First-principles data

crystal  symmetry  case  method  remark  result
Ga$_{4}$PtY  #63  -  r²SCAN  -  electric field gradient (EFG) V$_{zz}$ at platinum nuclei 8.33 ×10²¹ V/m²; asymmetry parameter η of the Pt EFG tensor 0.39
CoCu$_{2}$O$_{2}$Se$_{2}$Sr$_{2}$  #139  -  r²SCAN  -  minimum cobalt–oxygen bond distance d$_{min}$ 2.02 Å; minimum copper–selenium bond distance d$_{min}$ 2.51 Å; minimum strontium–oxygen bond distance d$_{min}$ 2.59 Å
AuIrRhZn$_{3}$Zr$_{3}$  #174  -  r²SCAN  -  electric field gradient (EFG) V$_{zz}$ at iridium nuclei 36.6 ×10²¹ V/m²; asymmetry parameter η of the Ir EFG tensor 0.00; abs(C$_{Q}$) for Ir 723 MHz; highest ν$_{NQR}$(Ir) 361 MHz; electric field gradient (EFG) V$_{zz}$ at gold nuclei 22.6 ×10²¹ V/m²; asymmetry parameter η of the Au EFG tensor 0.00
CoHf$_{5}$Sn$_{3}$  #193  -  r2SCAN + spin-orbit coupling  -  MCA constant -0.15 MJ/m³; anisotropy energy E$_{ani}$ -0.17 meV per magnetic atom
AsBO$_{3}$  #14  -  r2SCAN+rVV10  -  vibrational Helmholtz energy A$_{vib}$ at 600 K 0.0 meV atom⁻¹
AuCu$_{2}$MnPd$_{2}$  #26  197Au Mössbauer effect  r²SCAN  -  QS(Au) 1.07 mm/s; electric field gradient (EFG) V$_{zz}$ at gold nuclei 8.76 ×10²¹ V/m²; asymmetry parameter η of the Au EFG tensor 0.98
tetragonal Pd$_{4}$Se(001)/cubic Sc$_{4}$C$_{3}$(100) stack  -  -  r2SCAN+rVV10  -  interfacial dipole 1.63 eV
Au$_{2}$Ba$_{8}$PtRh  #10  -  r²SCAN  -  abs(C$_{Q}$) for Au 101 MHz; highest ν$_{NQR}$(Au) 52.3 MHz
RhS$_{3}$Sb  #62  Cl-for-S substitution, Wyck. 4c, x/a = 0.17, y/b = 0.25, z/c = 0.49  HSE06  further charges may be stable  (+/-) defect level above the top of the valence band 1.14 eV; (+/-) defect level below the bottom of the conduction band 0.10 eV
Co$_{7}$Mn$_{2}$Sc$_{3}$  #166  -  r2SCAN + spin-orbit coupling  -  MCA constant 0.027 MJ/m³; anisotropy energy E$_{ani}$ 0.0031 meV per magnetic atom
B-tantalum pentoxide  #15  vanadium-for-Ta substitution  DD-RSH-CAM  -  luminescence band width at 300 K for capture of a hole by the defect with charge -2 0.83 eV
Pd4AuHgAs  P4/mmm  197Au Mössbauer spectrum  r²SCAN  -  QS(Au) -0.44 mm/s; electric field gradient (EFG) V$_{zz}$ at gold nuclei -4.19 ×10²¹ V/m²; asymmetry parameter η of the Au EFG tensor 0.00